Computed values

bare tungsten(110) versus amorphous SiO2, OH coverage 4.1 nm⁻², initial uptake of (1-ethyl-1,4-cyclohexadiene)(ethylbenzene)ruthenium with no inhibitor, precursor at 10 Pa
functional: transition-state theory on optB88-vdW//r²SCAN+rVV10 (no better than guessing on published processes)
remark: r2SCAN+rVV10 missed its lab check on sticking probabilities; first steps on ideal surfaces, not a film's selectivity; one patch of a glass that a learned potential made; the limits are for a further step that takes 1 s or no time; the reference surface relaxed to a lower form; the slab has a lower form; this approach missed its lab check on selectivity; uptake on SiO2 is rough; uptake on W(110) may be too high
lower limit of log10 of the uptake rate on W(110) over that on SiO2 (250 °C): 0.0
lower limit of log10 of the uptake rate on W(110) over that on SiO2 (350 °C): 0.0
upper limit of log10 of the uptake rate on W(110) over that on SiO2 (250 °C): 4.6
upper limit of log10 of the uptake rate on W(110) over that on SiO2 (350 °C): 5.8